Simulation summary

formula, case, functional, remark, desorption energy of the etching product [eV]
HfF4(100) facet, "reaction Hf(NH2)* + 3 F* → Hf vacancy + HfF3(NH2)(g) at a top Hf atom (originally bonded to 6 F), in-plane supercell area: 1.52 nm2", RPBE//r2SCAN+rVV10, not checked against measurements, 1.15